Computed values

With MACE-MPA-0 (machine-learned potential), we obtain for cubic YRhZn4 (F-43m, no. 216) a polycrystalline longitudinal sound velocity of 5.193 km/s, a polycrystalline shear wave velocity of 2.849 km/s and a θ_D from the mean sound velocity of 378.9 K. With PET-OMat-S (machine-learned potential), we obtain for NbPt2 (Fd-3m) (on the lattice of NbNi2) a polycrystalline longitudinal sound velocity of 7.388 km/s, a polycrystalline shear wave velocity of 3.720 km/s and a θ_D from the mean sound velocity of 528.2 K.